DFT results

With r²SCAN, we obtain for Sn3Mg4Sr in P4/mmm a 5s orbital population per Sn atom (occupied states) of 1.6, a mean energy of the filled tin 5s states measured from the Fermi level of -7.92 eV, a 5p orbital population per Sn atom (occupied states) of 4.3 and a mean energy of the filled tin 5p states measured from the Fermi level of -2.54 eV.